DFT results

compound	case	theory	remark	result
bare Ir(111)	ordered monolayer of the phosphonic acid C2H7O3P (R-PO(OH)2 → RPO3H* + ½ H2, R = ethyl), 3.93 molecules per nm², 1 per cell	rev-vdW-DF2	this kind of calculation missed its lab check; such changes were mostly too negative	work function shift ΔΦ on coating -2.05 eV
bare WC(0001), ending in W	ordered monolayer of the amine C12H27N (R-NH2 → RNH2*, R = dodecyl), packing density 5.47 molecules/nm², 2 per supercell	optB88-vdW on rev-vdW-DF2 geometries	this kind of calculation missed its lab check; such changes were mostly too negative; noisy by about 0.05 eV	work function shift ΔΦ on coating -3.05 eV
clean (001) surface of monoclinic HfO2	ordered monolayer of the carboxylic acid C8H8O2 (R-COOH → RCOO* + H*, R = benzyl, H* on a surface anion), packing density 2.53 molecules/nm², 2 per supercell	r2SCAN+rVV10 on rev-vdW-DF2 geometries	this kind of calculation missed its lab check; such changes were mostly too negative; the surface may rebuild to a lower form; includes a rearrangement of the surface	vacuum level shift ΔE_vac on coating, excluding band bending -1.53 eV
adsorbate-free Rh(111) surface	ordered monolayer of the alcohol C10H5F17O (R-OH → RO* + ½ H2, R = 1H,1H,2H,2H-perfluorodecyl), packing density 3.22 molecules/nm², 2 per supercell	BEEF-vdW on rev-vdW-DF2 geometries	this kind of calculation missed its lab check; such changes were mostly too negative	work function shift ΔΦ on coating 0.07 eV
bare (110)-oriented RuAl surface	ordered monolayer of the alkyne C12H5F17 (R-C≡CH → RCC* + ½ H2, R = 1H,1H,2H,2H-perfluorodecyl), packing density 3.19 molecules/nm², 2 per supercell	BEEF-vdW on rev-vdW-DF2 geometries	this kind of calculation missed its lab check; r2SCAN+rVV10's magnetism here may be an artefact; such changes were mostly too negative	work function shift ΔΦ on coating 1.08 eV
bare tetragonal SrTiO3(001), TiO2-ended	ordered monolayer of the phosphonic acid C4H11O3P (R-PO(OH)2 → RPO3H* + H*, R = butyl, H* on a surface anion), packing density 3.3 molecules/nm², 1 per supercell	optB88-vdW on rev-vdW-DF2 geometries	this kind of calculation missed its lab check; such changes were mostly too negative	vacuum level shift ΔE_vac on coating, excluding band bending -0.88 eV
bare wurtzite ZnO(10-10)	ordered monolayer of the amine C12H27N (R-NH2 → RNH2*, R = dodecyl), 3.98 molecules per nm², 2 per cell	optB88-vdW on rev-vdW-DF2 geometries	this kind of calculation missed its lab check; such changes were mostly too negative	vacuum level shift ΔE_vac on coating, excluding band bending -2.46 eV
bare (100)-oriented TiC surface	ordered monolayer of the carboxylic acid C9H18O2 (R-COOH → RCOO* + ½ H2, R = octyl), packing density 3.57 molecules/nm², 1 per supercell	optB88-vdW on rev-vdW-DF2 geometries	this kind of calculation missed its lab check; such changes were mostly too negative; noisy by about 0.05 eV	work function shift ΔΦ on coating -0.38 eV
adsorbate-free Au(111) surface	ordered monolayer of the phosphonic acid C11H25O4P (R-PO(OH)2 → RPO3H* + ½ H2, R = 11-hydroxyundecyl), packing density 3.43 molecules/nm², 1 per supercell	rev-vdW-DF2	this kind of calculation missed its lab check; such changes were mostly too negative; without the herringbone reconstruction	work function shift ΔΦ on coating 0.09 eV
bare TiN(100)	ordered monolayer of the phosphonic acid C11H26NO3P (R-PO(OH)2 → RPO3H* + ½ H2, R = 11-aminoundecyl), 3.2 molecules per nm², 2 per cell	rev-vdW-DF2	this kind of calculation missed its lab check; such changes were mostly too negative	work function shift ΔΦ on coating -0.36 eV
bare (10-10)-oriented GaN surface	ordered monolayer of the phosphonic acid C10H6F17O3P (R-PO(OH)2 → RPO3H* + H*, R = 1H,1H,2H,2H-perfluorodecyl, H* on a surface anion), packing density 3.04 molecules/nm², 1 per supercell	optB88-vdW on rev-vdW-DF2 geometries	this kind of calculation missed its lab check; such changes were mostly too negative; protons moved, so the layer isn't quite the equation's product	vacuum level shift ΔE_vac on coating, excluding band bending 2.34 eV
adsorbate-free Al(111) surface	ordered monolayer of the phosphonic acid C11H25O3P (R-PO(OH)2 → RPO3H* + ½ H2, R = undecyl), packing density 4.84 molecules/nm², 1 per supercell	optB88-vdW on rev-vdW-DF2 geometries	this kind of calculation missed its lab check; such changes were mostly too negative; noisy by about 0.05 eV; a thicker slab binds a little more weakly	work function shift ΔΦ on coating -2.00 eV
adsorbate-free Pt(111) surface	ordered monolayer of the carboxylic acid C12H25NO2 (R-COOH → RCOO* + ½ H2, R = 11-aminoundecyl), packing density 4.28 molecules/nm², 2 per supercell	rev-vdW-DF2	this kind of calculation missed its lab check; such changes were mostly too negative	work function shift ΔΦ on coating -2.72 eV
bare θ-TaN(0001), Ta termination	ordered monolayer of the phosphonic acid C12H27O3P (R-PO(OH)2 → RPO3H* + ½ H2, R = dodecyl), packing density 4.48 molecules/nm², 1 per supercell	rev-vdW-DF2	this kind of calculation missed its lab check; such changes were mostly too negative	work function shift ΔΦ on coating -3.26 eV
clean (001) surface of monoclinic WO3	ordered monolayer of C6H6O (R-OH → RO* + H*, R = phenyl, H* on a surface anion), packing density 1.84 molecules/nm², 1 per supercell	r2SCAN+rVV10 on rev-vdW-DF2 geometries	this kind of calculation missed its lab check; such changes were mostly too negative; protons moved, so the layer isn't quite the equation's product	vacuum level shift ΔE_vac on coating, excluding band bending -0.93 eV
bare (110)-oriented RuO2 surface	ordered monolayer of the carboxylic acid C13H26O2 (R-COOH → RCOO* + H*, R = dodecyl, H* on a surface anion), packing density 5.1 molecules/nm², 2 per supercell	rev-vdW-DF2	this kind of calculation missed its lab check; r2SCAN+rVV10's magnetism here may be an artefact; such changes were mostly too negative; not every molecule is bonded to the surface; protons moved, so the layer isn't quite the equation's product; without spin, though the layer may be magnetic	work function shift ΔΦ on coating -1.32 eV